Computed values

Crystal & Symmetry & System & Theory & Remark & Highest zone-center phonon [cm⁻¹] \\
\hline
trigonal Al$_2$GaInN$_4$ & P3m1, #156 & +3% [0001] uniaxial strain, lateral dimensions fixed & PBE & without LO-TO splitting & 743 \\
Mg3CdZn2S6 & P3m1 & - & MACE-MPA-0+D3(BJ) (machine-learned potential) & without LO-TO splitting & 395 \\
orthorhombic Ge$_9$Sn & Imm2, #44 & - & GFN1-xTB (tight binding) & without LO-TO splitting & 238 \\
rhombohedral Ga$_2$In$_3$Sb$_2$As$_3$ & R3m, #160 & - & SevenNet-0 (machine-learned potential) & without LO-TO splitting & 201 \\